Within r2SCAN ΔSCF on r2SCAN+rVV10 geometries, a Hf atom (in Cl3Hf; bonded to 3 Cl, and to 2 O of the surface) of the adsorbed product of the step HfCl4 → HfCl3* + Cl* on pristine wurtzite ZnO(10-10) (at a coverage of 0.75/nm²) (remark: not checked against measurements; the product may have lower forms; less sure for a transition metal in a compound) is found to have an initial-state contribution to the hafnium 4f7/2 chemical shift from hafnium with 4 bonded chlorine neighbours in HfCl4 vapour of -0.26 eV.

a 4-atom molybdenum cluster supported on bare β-Si3N4(0001) (prior to any reaction with the substrate) was studied in rev-vdW-DF2 (remark: the same calculation in r2SCAN+rVV10 missed its lab check; an atom lies within the surface; the surface is metastable, as it has a lower form; the flat form isn't level), where its energy of the heaped or upright form less the flat-lying form equals -0.83 eV.

Within PW6B95-D3(BJ)//ωB97X-D3(BJ), the gas-phase silylation reaction Hf(CH3O)4 + Si2H6 → Hf(CH3O)3(SiH3) + SiH3OCH3 (remark: not checked against measurements) is found to have an activation enthalpy at 298 K relative to the separated reactants on the singlet surface of 70.1 kJ mol⁻¹.

An O atom (neighbours Ga at 1.86 Å (which has 5 O), Ga at 1.89 Å (3 O), Zn at 1.90 Å (4 O); 3.34 Å from the defect) at an O vacancy holding one H (charge 0; as H on metal; the missing O was bonded to 3 Ga; nearest metals Ga at 1.7 Å, Ga at 2.2 Å, Ga at 2.4 Å, Ga at 3.1 Å and Zn at 3.5 Å) in amorphous Ga-Zn oxide (Ga:Zn = 5:1) was studied in DFT-r2SCAN (remark: a learned potential made the glass; this form is never the stable one in HSE06), where its site-projected s spin magnetisation (PAW sphere) equals 0.008 electrons and its np↑ − np↓ within the atomic PAW sphere equals 0.073 electrons.

Hf on Ge's site in Ge4Se3S in P-1 (an ordered alloy, on the 2i site with 1 S + 2 Se neighbours at a mean 2.53 Å, in the growth that favours it most, with chemical potentials relative to the elements of -4.21 eV for Hf and 0 eV for Ge) was studied in r2SCAN+rVV10 with HSE06 band edges (remark: a lower state may be missing; not checked against measurements), where its formation energy at the VBM for charge state +2 equals 1.76 eV, its formation energy at the VBM for charge state +1 equals 2.49 eV and its defect formation energy at mid-gap equals 3.21 eV.

La on Cu's site at the top of the slip by 1/2[1-10] on (110) in Cu in Fm-3m was studied in DFT-r2SCAN (remark: not checked against measurements; the reference site may not be converged), where its E_seg at the site nearest the fault plane, negative for binding equals -0.970 eV.

the reaction Ta((CH3)3CN)(N(CH3)2)2(NH3)* → Ta((CH3)3CN)(HN(CH3)2)(N(CH3)2)(NH2)* on N-terminated ε-TaN(10-11) was studied in RPBE//rev-vdW-DF2 (remark: this method puts whole depositions too far uphill), where its energy change of the surface reaction, each species adsorbed on its own equals -0.06 eV.

A Mo atom (bonded to 6 F, and to O of the surface) of intact adsorbed MoF6 on 0.25 ML O(hcp)/Ru(0001)-(2×2) (at a coverage of 0.99/nm²) was studied in PBEsol ΔSCF on r2SCAN+rVV10 geometries (remark: its lab check passed, but had no case like this; partly dissociated, with a bond stretched by over 18%; its calibration, in a metal, may not carry over; less sure for a transition metal in a compound), where its binding energy Eb of the molybdenum 3d5/2 level with respect to the Fermi energy after calibration to one experimental line equals 230.63 eV.

Within DFT-r2SCAN, an O atom (bonded to 2 In, 1 Ga and 1 Zn; to 1 In, 1 Ga and 1 Zn without the defect; 3.93 Å from the defect) at an O vacancy holding one H (charge -1; as H on metal; the missing O was bonded to 2 In and 2 Ga; nearest metals In at 2.0 Å, In at 2.3 Å, Ga at 2.3 Å, Ga at 2.3 Å and In at 2.9 Å) in a-In–Ga–Zn–O with cation ratio In:Ga:Zn = 3:2:1 (remark: not checked against measurements; a learned potential made the glass; it may ionize in a larger cell; metals trap two of the electrons, and in HSE06 such forms are almost never as stable as charge +1; without the cell's charged background, about 0.2 eV higher per unit of positive charge; with the core hole its sign may differ) is found to have an initial-state chemical shift of the O 1s binding energy from its mean in the defect-free film of 0.77 eV and an initial-state ΔBE(O 1s) vs. the same atom without the defect of 0.37 eV.

An H atom (of a hydroxyl; nearest O at 0.984 and 1.81 Å; its O has Zn at 2.20 Å (which has 6 O), In at 2.22 Å (5 O), Zn at 2.30 Å (4 O), In at 2.53 Å (5 O)) at interstitial H (charge -1; as a hydroxyl; nearest metals Zn at 2.2 Å, Zn at 2.7 Å, In at 2.7 Å, Zn at 2.7 Å and Zn at 2.8 Å) in a-In–Ga–Zn–O with cation ratio In:Ga:Zn = 1:1:4 was studied in DFT-r2SCAN (remark: such values missed their lab check, which had only other elements; a learned potential made the glass; it may ionize in a larger cell; metals trap two of the electrons, and in HSE06 such forms are almost never as stable as charge +1), where its ²H C_Q equals 0.242 MHz and its quadrupolar asymmetry parameter ηQ equals 0.03.

Within r2SCAN with semicore states, an In atom (bonded to 5 O at 2.05 to 2.24 Å) in a-In–Ga–Zn–O with cation ratio In:Ga:Zn = 4:2:3 (defect-free quenched configuration #3) (remark: such values missed their lab check, which had only other elements; a learned potential made the glass) is found to have an indium-115 quadrupolar coupling C_Q of 251 MHz.

Within HSE06 on r2SCAN geometries, an O atom (bonded to 2 In, 1 Ga and 1 Zn at 1.92 to 2.27 Å) in low-density amorphous InGaZnO4 (5.53 g/cm³) (defect-free quenched configuration #5) (remark: such values missed their lab check; a learned potential made the glass; the sign means little, as η is near 1) is found to have an oxygen-17 quadrupolar coupling C_Q of -1.95 MHz.

Within ωB97X-D3(BJ), the gas-phase protolysis Ni(CH2CHCH2)Cp + N2H4 → Ni(NH2NH)Cp + CH3CHCH2 is found to have a length of the reacting Ni–C bond in the first reactant of 1.94 Å, a Mayer bond index for the Ni-C bond that reacts in the first reactant of 1.96, a q_Hirshfeld(Ni) in the first reactant of 0.10 e, an internuclear distance of the reacting H–N bond in the second reactant of 1.02 Å and a Mayer bond order (MBO) of the reactive H–N bond in the second reactant of 0.99.

the electron-induced cleavage of a free FeF(CO) molecule into neutral FeF, the CO⁺ fragment ion and 2 outgoing electrons was studied in CCSD(T)//ωB97X-D3(BJ) (remark: not checked against measurements; a ground state's spin is unsure), where its 0 K thermochemical threshold energy equals 15.21 eV.

the exchange reaction RhF6(g) + AlH(CH3)2(g) → RhHF5(g) + Al(CH3)2F(g) was studied in ωB97X-D3(BJ) (remark: a species has a lower, rearranged form), where its entropy of reaction at 298 K and 1 bar equals 44.8 J/(mol K) and its ZPE contribution to the enthalpy of reaction equals 1.6 kJ mol⁻¹.

Within TASK, threefold-coordinated Si atom bonded to two Si and one O, close to the interface of Hf0.5Zr0.5O2/SiO2 on Si(001) (top interface SiO2/Si(001), no. 1, 0.6 Å on the Si side) (remark: one site in one model; the same calculation in HSE06 failed its lab check) is found to have a +1/0 CTL with respect to the VBM of Si of 0.18 eV.

The etch step (*Si)SiH2F + HF(g) → *SiH + SiH2F2(g) (HF breaking the last Si-Si back bond) on H-terminated Si(111) with one H per top-layer Si atom (1.15 nm² surface cell) was studied in ωB97M-V//r2SCAN+rVV10 (remark: not checked against measurements), where its pre-reaction adsorption energy, negative for a bound state equals -0.29 eV, its overall reaction energy, separated reactants to separated products equals -1.32 eV, its energy of the adsorbed products relative to the separated reactants, before desorption equals -1.44 eV and its desorption energy of the volatile product equals 0.12 eV.

Within r2SCAN+rVV10//rev-vdW-DF2, CH2C* dissociation into CH2* and C* on the Si-terminated IrSi(011) surface (lattice parameters b < a < c) (remark: the same calculation in rev-vdW-DF2 missed its lab check; the barrier may be too low, as DFT didn't follow the whole path) is found to have an activation energy from the adsorbed reactant of 2.02 eV.

Within r2SCAN ΔSCF on r2SCAN+rVV10 geometries, an O atom (in Cl3H2HfO3Sn; bonded to H, Sn and Hf) of the adsorbed product of the step Sn-O-H* + HfCl4 → Sn-O-HfCl3* + HCl (earlier: SnCl4 binds at O-H and loses Cl as HCl, then H2O replaces the grafted group's Cl with OH, releasing HCl (three times)) on (101) face of alpha-cristobalite SiO2 carrying 4.9 hydroxyls per square nanometre as single silanols (at a coverage of 0.61/nm²) (remark: not checked against measurements; the product may have lower forms) is found to have a shift in O 1s core ionisation energy relative to oxygen attached to 2 H in H2O gas of -1.36 eV, an initial-state contribution to the oxygen 1s chemical shift from oxygen with 2 bonded hydrogen neighbours in H2O vapour of 1.35 eV and an O 1s core-level shift minus its initial-state part, relative to O bonded to 2 H in gas-phase H2O of -2.71 eV.

Within r2SCAN-D4//ωB97X-D3(BJ), the electron-induced cleavage of a free HfCl4(NH3) molecule into neutral HfCl4, the NH3⁺ fragment ion and 2 outgoing electrons (remark: not checked against measurements) is found to have a 0 K thermochemical threshold energy of 10.87 eV.

w-GaN with 12.5% Zr and 4.17% compensating vacancies on the cation sublattice (zero stress, one Ga40Zr6N48 special quasirandom structure (SQS)) was studied in DFT (LDA) (remark: the same calculation in r2SCAN+rVV10 missed its lab check), where its high-frequency relative permittivity ε∞ perpendicular to c equals 6.07 and its extraordinary component of the high-frequency dielectric tensor, E ∥ c equals 6.22.

Within DFT-r2SCAN, a Ga atom (bonded to 4 O; 2.63 Å from the defect) at an O vacancy holding two H (charge +2; as one H on metal and a hydroxyl; the missing O was bonded to 4 Ga; nearest metals Ga at 1.8 Å, Ga at 2.1 Å, Ga at 2.2 Å, Ga at 2.4 Å and Ga at 3.3 Å) in non-crystalline Ga2O3 (remark: such values missed their lab check; a learned potential made the glass) is found to have a NQCC C_Q for Ga-71 of 38.7 MHz and a quadrupolar asymmetry parameter ηQ of 0.24.

Within ωB97M-V//ωB97X-D3(BJ), the gas-phase dissociation InMe2(CF3)⁺ → InMe(CF3) + CH3⁺ (remark: not checked against measurements) is found to have an energy change on dissociation at 0 K of 3.96 eV.

hydrolytic cleavage of the gallium–phosphorus bond of the GaP model compound Ga(OH)2(H2O)-PH2 by H2O in an aqueous medium (hydrolysis in pure H₂O, 2 explicit waters in addition to the reactants) was studied in ωB97M-V/C-PCM//B3LYP-D4 (remark: this method missed its lab check; in ωB97M-V/SMD it lies below a neighboring minimum, so is no barrier from that side; includes the metal's uptake of water; the metal may hold too few waters), where its relative free energy of TS2 at 25 °C (Ga-P cleavage, separated reactants taken as zero) equals -3.3 kJ mol⁻¹.

Within r2SCAN-D4//PBE0-D3(BJ), gaseous WOI is found to have an energy of the broken-symmetry doublet relative to the quartet of 37.5 kJ/mol.

Within transition-state theory on r2SCAN+rVV10, H2O adsorbed on a full inhibitor layer of hexanethiol (bound by HexSH → C6H13S* + ½ H2; 6.1 per nm²) on clean (110) surface of tungsten (10 Pa gas pressure, 1.48 nm² cell) (remark: this method missed its lab check on layers' densities and losses; includes a rearrangement of the surface; the reference surface relaxed to a lower form) is found to have a common logarithm of the fraction of sites occupied by the intact molecule at equilibrium at 250 °C, disregarding reactions of -10.7.

A C atom (in C2H5O; bonded to 2 H, O and C) of reacted EtOH (split into C2H5O (on Ga) and H (on N)) on clean (10-10) surface of GaN (at a coverage of 1.01/nm²) was studied in PBEsol ΔSCF on r2SCAN+rVV10 geometries (remark: not checked against measurements; other products may be lower), where its core-level C 1s binding-energy shift (relative to C bonded to 2 H, O and C in gaseous EtOH) equals -1.80 eV.

NO adsorbed on bare monoclinic HfO2(-111) (coverage 0.76 per nm², intact) was studied in HSE06-D3//r2SCAN+rVV10 (remark: not checked against measurements), where its adsorption energy, negative when adsorption is favourable equals -0.45 eV.

Within DD-RSH-CAM, Si on Te's site in ZnTe in F-43m (remark: spin-orbit coupling matters here, and is left out) is found to have a trap level Et − Ev (0/−) of 0.70 eV, a trap depth Ec − Et (0/−) of 2.10 eV, a trap level Et − Ev (−/2−) of 1.40 eV and a trap depth Ec − Et (−/2−) of 1.41 eV.

Within ωB97M-V/SMD//B3LYP-D4 with no outer waters, aqueous [WO2(C3H2O4)(OH)(H2O)]⁻ (distorted octahedral, singlet, ligand bound by 2 carboxyl O; ligand, in any protonation state: malonate) is found to have an IAO charge on W of 2.05 e, an intrinsic atomic orbital charge on the malonate ligand of -1.33 e, an average net charge per oxo ligand from IAO population analysis of -0.72 e, an IAO fragment charge of coordinated H2O of 0.13 e, a net IAO charge on coordinated hydroxide of -0.41 e and an IAO charge on the most positive H of 0.435 e.

Within HSE06-D3(BJ)//r2SCAN+rVV10, the reaction ZrBr* + F* + HBr(g) → ZrBr2* + HF(g) at a top Zr atom (originally bonded to 6 F) on (-111)-oriented β-ZrF4 surface (1.80 nm² surface cell) (remark: not checked against measurements; a state may be metastable) is found to have an energy of reaction for ligand uptake of 0.38 eV.

Within B2GP-PLYP-D3(BJ)//ωB97X-D3(BJ), the gas-phase dissociation SiHEt2 → SiHEt + C2H5 (remark: not checked against measurements) is found to have a BDE(0 K) of 2.61 eV.